Calculated properties

[PET-MAD-S 1.6 (machine-learned potential)] ThCr2Si2-type Pd2SrSb2, (001) in-plane biaxial strain of +0.75%: volume per atom = 23.9 Å³/atom